{"formula": "SiMe2(NMe2)2 adsorbed on β-Si3N4(0001) with 6.0 NH2 and 6.0 NH per nm²", "case": "undissociated, 0.67 molecules/nm²", "xc": "HSE06-D3//r2SCAN+rVV10", "remark": "not checked against measurements", "energy of adsorption, negative when adsorption is favorable [eV]": -0.66}
{"formula": "COF2 adsorbed on hydroxylated α-Al2O3(0001) with 15.3 × 10¹⁴ bridging OH per cm²", "case": "undissociated, 0.73 molecules/nm²", "xc": "r2SCAN+rVV10 in VASP", "remark": "not checked against measurements", "energy of adsorption, negative when adsorption is favorable [eV]": -0.58}
{"formula": "N2H4 adsorbed on chlorinated m-HfO2(-111) (2.3 nm⁻² terminal Cl, 6.9 nm⁻² bridging Cl)", "case": "undissociated, 0.76 molecules/nm²", "xc": "rev-vdW-DF2//r2SCAN+rVV10", "remark": "not checked against measurements", "energy of adsorption, negative when adsorption is favorable [eV]": -0.67}
{"formula": "F2/wurtzite ZnO(10-10) adsorption system, fluorinated surface with 11.9 fluorine atoms/nm²", "case": "undissociated, 0.75 molecules/nm²", "xc": "rev-vdW-DF2//r2SCAN+rVV10", "remark": "not checked against measurements; the surface is metastable, as it has a lower form; at best metastable, as a reacted form is lower in r2SCAN+rVV10", "energy of adsorption, negative when adsorption is favorable [eV]": -0.15}
{"formula": "Rh(acac)(CO)2 adsorbed on Rh(111) precovered with 7.6 O per nm²", "case": "1.57 nm² cell, acac: acetylacetonate", "xc": "RPBE//rev-vdW-DF2", "remark": "the same calculation in rev-vdW-DF2 missed its lab check on clean surfaces; the layer rearranges into a higher form than its reference, and a lower one may exist; the search may have missed a lower arrangement of the layer", "Ead (negative = bound) [eV]": 1.29, "change in adsorption energy relative to the clean surface (positive = weaker binding) [eV]": 1.97}
{"formula": "Ru(C6H6)(chd) adsorbed on Ru(0001) precovered with 1.3 C6H6 per nm²", "case": "1.59 nm² cell, chd: 1,3-cyclohexadiene", "xc": "rev-vdW-DF2", "remark": "this method missed its lab check on clean surfaces", "Ead (negative = bound) [eV]": -1.24, "change in adsorption energy relative to the clean surface (positive = weaker binding) [eV]": 0.52}
{"formula": "CoCp2 adsorbed on bare NiAl(110)", "case": "undissociated, 1.08 molecules/nm²", "xc": "r2SCAN+rVV10", "remark": "this method missed its lab check", "energy of adsorption, negative when adsorption is favorable [eV]": -1.03}
{"formula": "iPrOH adsorbed on bare monoclinic ZrO2(-111)", "case": "undissociated, 0.75 molecules/nm²", "xc": "r2SCAN+rVV10", "energy of adsorption, negative when adsorption is favorable [eV]": -1.56}
{"formula": "SiBrCl3/C49-TiSi2(021) (Si-terminated, a < c < b)", "xc": "r2SCAN+rVV10//rev-vdW-DF2", "remark": "the same calculation in rev-vdW-DF2 missed its lab check", "Ead (negative = bound) [eV]": -0.39, "ΔE_form (ref. HCl(g), SiH4(g), HBr(g), H2(g)) [eV]": -3.66}
{"formula": "HNMe2 adsorbed on Si(100)-(2×1), with one OH and one H on each dimer, and every OH on the same side of the row", "case": "undissociated, 0.85 molecules/nm²", "xc": "CCSD(T)-corrected RPA+rSE//r2SCAN+rVV10", "remark": "not checked against measurements", "energy of adsorption, negative when adsorption is favorable [eV]": -0.78}
{"formula": "atomic O on bare a-InGaZnO4", "case": "0.86/nm² coverage", "xc": "HSE06-D3//r2SCAN+rVV10", "remark": "not checked against measurements; one small patch, and a learned potential made the glass; a bond of the surface opens", "energy of adsorption, negative when adsorption is favorable [eV]": -2.22, "adsorption energy per half O2 molecule consumed, free O2 as reference [eV]": 0.50}
{"formula": "(2,4-dimethylpentadienyl)(ethylcyclopentadienyl)ruthenium adsorbed on diamond(100)-(2×1), with one H on each dimer atom", "case": "undissociated, 0.99 molecules/nm²", "xc": "HSE06-D3//r2SCAN+rVV10", "remark": "not checked against measurements", "energy of adsorption, negative when adsorption is favorable [eV]": -0.77}